We ran r2SCAN+D4 on orthorhombic AlHS (Pnnm) and found that its bulk modulus is 18 GPa.
When LaBi3Te6 (C2/m) is calculated with r²SCAN, the modulus of rigidity (G) is 11 GPa and the elastic modulus is 27 GPa.
When Bi7CrSb24S48 (P1) is calculated with r2SCAN+rVV10, the atomic volume is 25 Å³ per atom.
We ran r2SCAN+U on monoclinic Co<sub>7</sub>SnB<sub>16</sub>O<sub>32</sub> (C2) (remark: or more) and found that its maximum directional electron effective mass is 50 m_e.
We ran HSE06 on monoclinic Ba<sub>24</sub>Cr<sub>7</sub>O<sub>44</sub>(SeO<sub>4</sub>) (Cm) and found that its calculated electronic band gap E<sub>g</sub> with SOC included is 1.87 eV.
We ran r²SCAN on orthorhombic Co<sub>6</sub>Al<sub>5</sub>Ge (Cmmm) and found that its atomic volume is 11 Å³ per atom.
We ran r2SCAN+rVV10 on orthorhombic LiB<sub>6</sub>C (Amm2) and found that its density ρ is 2.35 g cm⁻³, its E<sub>hull</sub> (compound itself excluded from the hull) is -37 meV atom⁻¹ and its atomisation energy per atom is 6.15 eV per atom.
We ran r²SCAN on the (101) surface of MgZr4N5 (C2/m) and found that its work function Φ is 2.1 eV.